Relaxed structures from a DFT study of the aqueous cleavage of the Al-O bond of AlCl2(H2O)-OAl(OH)2(H2O) (a cluster model of Al2O3) by HF2⁻; 3 further explicit waters

They can include metastable forms and fragments. Learned potentials proposed many of the starting structures.

The reactants' complex (2 Al, 2 Cl, 2 F, 13 H and 8 O atoms, charge -1, singlet), relaxed in B3LYP-D4 in a continuum of water:
27
pbc="F F F"
O 3.464 1.062 0.41
Al 1.787 0.737 0.752
O 0.831 2.147 1.246
O 1.421 -0.464 1.981
O 1.09 0.14 -0.818
Al 0.077 0.977 -2.036
O -1.592 1.081 -1.511
Cl 0.862 2.99 -2.188
Cl 0.267 -0.086 -3.911
F -1.792 -2.468 -0.086
F -3.016 -1.237 -1.606
O -1.275 -0.823 1.964
O -1.612 1.517 1.006
O 0.73 -2.429 -0.848
H 4.021 1.391 1.128
H -0.644 1.874 1.137
H 1.92 -1.291 1.974
H -0.282 -0.786 2.008
H -2.147 0.278 -1.622
H -1.682 1.37 -0.016
H -2.463 -1.816 -0.911
H -1.564 0.563 1.413
H -1.479 -1.462 1.238
H 0.991 -0.875 -0.829
H 1.041 2.999 0.839
H 1.257 -2.872 -0.167
H -0.212 -2.516 -0.549

The products' complex (2 Al, 2 Cl, 2 F, 13 H and 8 O atoms, charge -1, singlet), relaxed in B3LYP-D4 in a continuum of water:
27
pbc="F F F"
O 0.441 0.217 -1.902
Al -0.962 1.186 -1.217
O -1.289 2.314 -2.506
O -2.212 -0.008 -0.861
O -0.515 1.96 0.287
Al -0.352 -1.138 2.327
O -1.874 -1.61 1.147
Cl 1.476 -0.333 3.54
Cl -0.931 -2.709 3.759
F 0.719 -1.67 1.064
F -1.136 0.403 2.454
O 2.864 0.796 -1.189
O 2.051 1.836 1.148
O 0.331 -2.353 -1.469
H 0.381 -0.788 -1.804
H -1.915 3.029 -2.332
H 1.399 0.477 -1.676
H -2.652 -0.453 -1.599
H -2.015 -0.997 0.342
H -1.883 -2.517 0.803
H -0.561 -2.705 -1.616
H 2.68 1.188 -0.29
H -0.833 1.505 1.091
H 1.979 1.184 1.874
H 1.117 1.933 0.818
H 3.281 1.505 -1.702
H 0.413 -2.25 -0.493

An intermediate (2 Al, 2 Cl, 2 F, 13 H and 8 O atoms, charge -1, singlet), relaxed in B3LYP-D4 in a continuum of water:
27
pbc="F F F"
O 0.979 1.037 -1.268
Al -0.757 1.139 -0.74
O -1.516 2.587 -1.314
O -1.64 -0.295 -1.245
O -0.64 1.054 1.043
Al -0.432 -0.47 2.228
O -1.98 -1.334 1.224
Cl 1.367 0.632 3.318
Cl -2.108 0.627 3.556
F 0.643 -1.213 1.019
F -0.406 -1.838 3.326
O 0.067 -2.461 -1.273
O 2.701 1.515 0.608
O 1.817 -0.963 -2.668
H 1.681 1.206 -0.552
H -1.049 3.429 -1.235
H 1.562 -0.928 -3.603
H -2.361 -0.207 -1.884
H -2.831 -1.091 1.623
H -2.026 -1.036 0.274
H 1.312 0.283 -1.867
H 0.368 -2.17 -0.382
H -1.127 1.743 1.522
H 3.513 0.993 0.513
H 2.305 1.218 1.463
H -0.658 -1.814 -1.435
H 1.216 -1.64 -2.25

An intermediate (2 Al, 2 Cl, 2 F, 13 H and 8 O atoms, charge -1, singlet), relaxed in B3LYP-D4 in a continuum of water:
27
pbc="F F F"
O -1.044 -0.762 -2.388
Al -0.909 -0.741 -0.647
O -1.623 -2.043 0.263
O -1.585 0.855 -0.146
O 0.85 -0.708 -0.229
Al 1.962 0.096 1.038
O 0.546 -0.032 2.319
Cl 1.954 2.326 1.322
Cl 3.206 -1.21 2.354
F 3.193 0.176 -0.217
F -1.608 1.272 2.207
O 0.519 1.255 -3.347
O -0.495 -2.451 2.655
O -0.149 2.788 -1.187
H -0.898 -1.598 -2.851
H -2.573 -2.209 0.19
H -1.105 1.646 -0.555
H -1.648 1.056 0.91
H 1.403 -0.894 -1.006
H 0.221 -0.961 2.51
H -0.282 0.552 2.29
H 0.152 1.59 -4.179
H -0.059 0.49 -3.093
H 0.155 -3.166 2.575
H -0.953 -2.41 1.771
H 0.171 2.316 -1.998
H 0.6 2.767 -0.562

An intermediate (2 Al, 2 Cl, 2 F, 13 H and 8 O atoms, charge -1, singlet), relaxed in B3LYP-D4 in a continuum of water:
27
pbc="F F F"
O 1.347 -0.062 -2.102
Al 0.576 1.034 -0.657
O 1.393 2.433 -1.338
O -1.122 0.6 -1.071
O 1.263 -0.174 0.517
Al 0.461 -1.303 1.891
O -1.274 -1.224 0.839
Cl 2.49 -1.378 3.061
Cl -0.726 -2.633 3.426
F -0.071 0.202 2.729
F 0.907 -2.72 0.887
O -2.655 2.465 0.112
O -0.085 2.02 0.921
O 0.664 -2.563 -1.737
H 1.107 -1.042 -2.056
H 1.276 3.262 -0.856
H 1.22 0.233 -3.018
H -1.268 0.186 -1.933
H -2.047 -1.074 1.403
H -1.33 -0.557 0.091
H 1.25 -3.23 -2.125
H -2.797 3.244 -0.446
H 2.061 -0.618 0.198
H -1 2.374 0.795
H -0.122 1.415 1.715
H -2.273 1.776 -0.49
H 0.758 -2.665 -0.755

An intermediate (2 Al, 2 Cl, 2 F, 13 H and 8 O atoms, charge -1, singlet), relaxed in B3LYP-D4 in a continuum of water:
27
pbc="F F F"
O 1.066 -1.877 -0.183
Al 1.872 -0.313 0.116
O 3.562 -0.137 0.556
O 2.286 -0.205 -1.86
O 0.703 1.041 -0.22
Al -0.89 1.154 -1.279
O -1.791 1.563 0.418
Cl -2.97 1.29 -2.308
Cl -0.406 3.436 -1.601
F 0.005 0.657 -2.75
F -1.062 0.19 2.407
O -1.206 -0.761 -0.948
O -2.614 -1.55 1.211
O 1.37 -0.192 1.997
H -2.078 -0.941 1.784
H 4.194 -0.115 -0.174
H 1.473 0.086 -2.358
H 2.614 -1.009 -2.292
H -2.76 1.535 0.381
H -1.498 1.036 1.236
H -3.529 -1.244 1.3
H -0.378 -1.285 -0.727
H -1.843 -1.004 -0.224
H 0.962 1.923 0.085
H 0.818 -2.372 0.611
H 0.374 -0.068 2.199
H 1.727 -0.839 2.625

The products' complex (2 Al, 2 Cl, 2 F, 13 H and 8 O atoms, charge -1, singlet), relaxed in B3LYP-D4 in a continuum of water:
27
pbc="F F F"
O 0.339 -0.336 -1.036
Al -0.524 1.194 -0.52
O -0.298 2.272 -1.874
O -2.158 0.703 -0.109
O 0.133 1.677 1.039
Al -0.545 -2.085 2.437
O -2.146 -1.488 1.366
Cl 1.346 -2.762 3.66
Cl -1.161 -4.26 1.743
F 0.478 -1.847 0.979
F -1.57 -2.124 3.871
O 2.549 -0.178 -2.37
O -0.249 -0.179 2.84
O 2.075 2.363 -3.139
H 0.425 -1 -0.282
H -0.726 3.14 -1.845
H 1.213 -0.308 -1.558
H -2.78 0.543 -0.832
H -2.139 -0.65 0.805
H -2.463 -2.205 0.794
H 1.907 2.482 -4.085
H 2.462 0.737 -2.752
H 1.05 1.983 1.072
H -0.089 0.537 2.142
H -0.868 0.184 3.491
H 2.562 -0.778 -3.131
H 1.177 2.385 -2.708

The reactants' complex (2 Al, 2 Cl, 2 F, 13 H and 8 O atoms, charge -1, singlet), relaxed in B3LYP-D4 in a continuum of water:
27
pbc="F F F"
O 2.344 -0.742 1.29
Al 0.618 -0.611 1.462
O 0.17 1.163 1.349
O -0.05 -1.241 2.928
O -0.136 -1.374 0.012
Al -1.878 -1.503 -0.432
O -2.477 0.07 -0.889
Cl -2.964 -2.183 1.319
Cl -2.039 -2.972 -2.015
F -0.487 1.36 -2.368
F 0.743 2.438 -0.771
O 3.433 0.025 -1.055
O -2.369 1.65 1.301
O 1.112 -0.861 -2.172
H 2.906 -0.536 2.05
H 0.471 1.674 0.531
H -0.973 -1.53 2.928
H 3.493 0.992 -1.068
H -1.873 0.573 -1.475
H -2.53 1.082 0.497
H 0.12 1.912 -1.588
H -2.877 1.237 2.016
H 3.087 -0.202 -0.151
H 0.421 -1.225 -0.845
H -0.824 1.374 1.436
H 1.986 -0.497 -1.878
H 0.573 -0.076 -2.411

The reactants' complex (2 Al, 2 Cl, 2 F, 13 H and 8 O atoms, charge -1, singlet), relaxed in B3LYP-D4 in a continuum of water:
27
pbc="F F F"
O 1.906 0.036 1.164
Al 1.043 -1.406 1.677
O -0.131 -1.084 2.99
O 1.997 -2.765 2.185
O -0.019 -1.738 0.257
Al -0.678 -0.712 -1.205
O -1.232 0.488 -2.647
Cl -2.775 -1.674 -1.012
Cl 0.003 -2.282 -2.79
F -2.019 0.214 2.47
F 0.473 2.298 -2.624
O 1.06 0.159 -1.291
O -1.261 0.698 -0.013
O -0.124 3.091 -0.223
H 2.834 0.146 1.41
H -1.578 0.505 0.903
H 2.76 -3.02 1.65
H 1.043 1.04 -1.757
H -1.274 0.055 -3.515
H -0.605 1.293 -2.746
H -1.145 -0.392 2.758
H -0.828 1.6 -0.016
H 1.505 0.26 -0.396
H -0.465 -2.598 0.284
H 0.186 -0.947 3.895
H 0.112 2.937 -1.179
H -0.787 3.798 -0.229
